Crystal; Space group; Functional; Result
orthorhombic Hf2Zr3Rh3; Immm; r²SCAN; "CIELAB lightness L* 79; a* value 1; colour coordinate b* 9; C* (CIELAB color) 10"
monoclinic Li5UO6; C2/m; HSE06; magnitude of the largest O magnetic moment within atomic spheres 0.22 μ_B